Calculated properties

1. palladium tin telluride (Pd₃SnTe) (No. 59): r2SCAN+rVV10 Vzz(Sn) -6.96 ×10²¹ V/m², Sn-site field-gradient asymmetry parameter 0.32, Vzz(Te) -17.6 ×10²¹ V/m², Te-site field-gradient asymmetry parameter 0.35
2. intermetallic Mg₆Ag₅Sn (No. 71): r²SCAN distance between the nearest magnesium and silver atoms 2.83 Å, distance between the nearest magnesium and tin atoms 2.98 Å